Calculated properties

| crystal | symmetry | method | interband ε2 averaged over 800–2500 nm |
|---|---|---|---|
| Sr₃Pt₂Sb₃ | Cmcm | r2SCAN+rVV10 | 14 |
| Ta₂NiSi₂ | C2/m | DFT-r2SCAN | 39 |
| Ti₅Tc₄Cu | P4/mmm | DFT-r2SCAN | 35 |
| RhAuZn2 | P4/mmm | DFT-r2SCAN | 32 |